Calculated properties

| Formula | Symmetry | Case | Method | Remark | Electron affinity χ [eV] | experimental value |
|---|---|---|---|---|---|---|
| HgZn2S2Se | Imm2 | (100) surface, 7.9 Å film | HSE06@PBE | - | 3.88 | - |
| HfTiSe4 | - | atomically thin sheet | HSE06 | - | 5.14 | - |
| copper indium telluride | P3m1 | (11-20) surface, 4.4 Å film | HSE06 | - | 3.59 | - |
| InGaS2 | R3m | atomically thin sheet, 1 layer | rev-vdW-DF2 | doubtful | 4.85 | - |
| zincblende indium phosphide | F-43m | (110) surface, 4.2 Å film | PBE | - | 3.60 | electron affinity 4.38 eV (single crystal, (110) face, photoelectric threshold minus gap) |
| anatase titanium dioxide | - | (110) surface, 5.3 Å film | PBEsol | - | 4.40 | TiO2 (anatase, I41/amd): electron affinity 4.1 eV (conduction band minimum relative to vacuum) |
| rutile chromium dioxide | P4_2/mnm | (001) surface, 7.2 Å film | r²SCAN | - | 6.34 | - |
| rubidium hexafluoroarsenate | R-3 | (11-20) surface, 3.9 Å film | RPBE | - | 3.60 | - |